* amorphous ternary oxide containing indium and zinc in a mole ratio of 1 to 2, Zn atom (bonded to 4 O; 2.61 Å from the defect) at interstitial H (charge +1; as a hydroxyl; nearest metals Zn at 2.4 Å, Zn at 2.6 Å, Zn at 2.6 Å, Zn at 2.6 Å and Zn at 2.7 Å): LAK on r²SCAN geometries (remark: such values missed their lab check; a learned potential made the glass; the structure isn't a minimum in HSE06) ⁶⁷Zn NQCC (C_Q) 31.7 MHz
* gas-phase reaction BiH2(NEtMe) → BiH3 + MeN=CHMe: transition-state theory on CCSD(T)//PBE0-D3(BJ) (remark: not checked against measurements) log10(k∞/s⁻¹) at 200 °C -14.8, log10(k∞/s⁻¹) at 300 °C -9.9, log10(k∞/s⁻¹) at 400 °C -6.4
* gaseous Ag(NH3), name: amminesilver: binary-encounter-Bethe (BEB) theory on Hartree-Fock orbitals with an ωB97M-V threshold (remark: not checked against measurements; Hartree-Fock's electronic state may differ from DFT's) σ_max (total electron-impact ionization) 8.84 Å², electron energy at the ionization cross section maximum 70 eV
* tetragonal ZrO2:Ce (P42/nmc, Ce at 6.25% of cations), on a (001) polar-phase template at -2% epitaxial strain, in its own energetically favored orientation, one Zr30Ce2O64 quasirandom configuration: LDA (remark: not checked against measurements) minimum pseudocubic lattice parameter 4.942 Å, second-longest pseudocubic lattice parameter 5.087 Å, longest pseudocubic lattice parameter 5.124 Å
* α-Al2O3 (R-3c, rhombohedral), substitutional Ge on the Al site (Ge_Al), charge state +1, free-carrier scattering neglected, defect concentration 1 × 10²⁰ cm⁻³, directionally averaged: HSE06 (partly with r²SCAN force constants) + T-matrix and Boltzmann transport (remark: the same calculation in r2SCAN missed its lab check on dopants that give free carriers; the defect's scattering is probably a little low) 200 K lattice thermal conductivity 57.4 W/m-K, 400 K lattice thermal conductivity 23.4 W/m-K, 600 K lattice thermal conductivity 15.3 W/m-K
* 4H-SiC (P63mc), B on C's site next to N on C's site, 4H polytype, charge +1, spin 1/2, on the hexagonal site of C and the quasi-cubic site of C, about C1 symmetry, nucleus: Si with 3 C at 1.87 to 1.90 Å and 1 B at 2.00 Å, 2.0 Å from the atom with the most spin: r²SCAN on HSE06 geometries (remark: the isotropic part lacks core polarization) ²⁹Si isotropic hyperfine coupling constant -24.9 MHz, b(²⁹Si) (A∥ = a + 2b) -18.0 MHz
* monoclinic HfO2, interstitial F (F_i), net spin moment: 2 μB for charge +1, 1 μB for charge 0, metastable defect configuration for charge +1: HSE06 (remark: the same atoms are lower as another defect; such energies were too low in their lab check) vertical luminescence energy for conduction-band electron capture, initial defect charge +1 4.16 eV
* Ta(CH3OH)(CH3O)2(NH) adsorbed on N-terminated ε-TaN(10-11): rev-vdW-DF2 nearest-neighbour Ta_ads–N_surf distance 2.18 Å, shortest bond from adsorbate Ta to surface Ta 2.85 Å, nearest-neighbour O_ads–Ta_surf distance 2.15 Å, nearest-neighbour N_ads–Ta_surf distance 2.15 Å, largest Ta-O bond length inside the adsorbate 2.15 Å, largest C-O bond length inside the adsorbate 1.45 Å